Computed values

V_O near the interfaces of SiO2 on polar-terminated Al0.25Ga0.75N, 5.6 Å into the amorphous SiO2 from interface 1, the metal face, (0001), of Al0.25Ga0.75N against SiO2, at a site bonded to 2 Si by HSE06 hybrid DFT (remark: one site in one model; not converged with the cell's size; this method missed its lab check) -> thermodynamic transition level ε(+1/0) relative to the valence band maximum of amorphous SiO2 3.87 eV, trap depth below the conduction band of amorphous SiO2, +1/0 transition 3.60 eV
monoclinic hafnium dioxide, titanium–tin defect pair (Ti_Hf–Sn_Hf), charge -1, spin 1/2, about C1 symmetry, nucleus: Ti with 7 O at 2.02 to 2.28 Å, part of the defect and with the most spin by HSE06 hybrid DFT (remark: transition-metal guests' couplings missed their lab check; much of the isotropic part may be the PAW potential's error; the orbital term is left out, and may be large) -> principal value of A(⁴⁷Ti) with the smallest magnitude 7.44 MHz, intermediate-magnitude principal value of the ⁴⁷Ti hyperfine tensor 54.3 MHz, ⁴⁷Ti principal hyperfine coupling constant (largest in magnitude) 67.7 MHz, core spin-polarisation contribution to the ⁴⁷Ti Fermi contact term 61.3 MHz